Simulation summary

* Ir<sub>2</sub>BiO<sub>7</sub> (Imma): r2SCAN+rVV10 largest atomic moment 0.46 μB, magnetisation 0.06 T, size of the spin polarisation at Fermi level 37 %, lead of parallel spins over the best other order -30 meV per magnetic atom
* RuY<sub>2</sub>O<sub>7</sub> (Cmcm): r2SCAN+rVV10 volume 14.4 Å³/atom
* tetragonal YLiF<sub>4</sub>: DFT-r2SCAN bulk modulus 87 GPa; vs measured: bulk modulus 81 GPa
* TiHfCrO<sub>7</sub> (P-3): r2SCAN+rVV10 volume 12.7 Å³/atom
* FeScSe3 (P21/m): r2SCAN+rVV10 net moment 0.00 μB/atom
* Be<sub>6</sub>Pd<sub>4</sub>CoFe (P4/mmm): DFT-r2SCAN shear modulus 93 GPa, Young's modulus 236 GPa
* IrRuO<sub>3</sub> (Pm): DFT-r2SCAN density 10.29 g/cm³, energy above competing phases 84 meV/atom, cohesive energy 5.31 eV/atom, states at Fermi level 0.44 per eV per atom
* CuPbO<sub>2</sub> (Imma): DFT-r2SCAN energy of formation -0.97 eV/atom
* Al2BiSb (aluminum bismuth antimonide) (P-4m2): r2SCAN+rVV10 density 5.24 g/cm³, energy above competing phases 15 meV/atom, cohesive energy 3.31 eV/atom
* Au<sub>2</sub>O<sub>3</sub>Se<sub>3</sub>S (P1): r2SCAN+rVV10 computed band gap 0.11 eV
* SnMgLa<sub>2</sub>Te<sub>6</sub> (P4/nmm): r2SCAN+rVV10 volume 30.9 Å³/atom
* SmCr2Si2 (I4/mmm): DFT-PBEsol density 6.36 g/cm³, energy above competing phases 122 meV/atom, states at Fermi level 0.31 per eV per atom
* MoFe<sub>2</sub>O<sub>4</sub> (C2/m): r2SCAN+U gain of the lowest order found, collinear or not, over the try's own 1.1 meV per magnetic atom, gain of a non-collinear order with the crystal held 0.8 meV per magnetic atom, angle between the nearest spins that lie on no one line 145 °, gain of a non-collinear order over the lowest collinear one 1.1 meV per magnetic atom, lead of the lowest order, collinear or not, over parallel spins 206 meV per magnetic atom, magnetisation with spins free to turn 0.05 T
* VMn<sub>2</sub>S<sub>4</sub> (P4<sub>1</sub>22): r2SCAN+rVV10 energy of formation -1.07 eV/atom
* RuCoSr<sub>2</sub>O<sub>6</sub> (C2/m): r2SCAN+U largest atomic moment 2.92 μB, magnetisation 0.00 T
* AlFe<sub>3</sub>Ti<sub>2</sub> (Cmcm): DFT-r2SCAN largest atomic moment 2.32 μB, magnetisation 0.53 T, size of the spin polarisation at Fermi level 22 %